Calculated properties

rev-vdW-DF2 gives Ti2S2SeTe in P3m1 a lowest optical phonon frequency at Γ (imaginary shown as negative) of 33.19 cm⁻¹.